Computed values

tetragonal TiGe2O6 (space group P42/mnm) | DFT (r2SCAN) | E_f: -2.29 eV per atom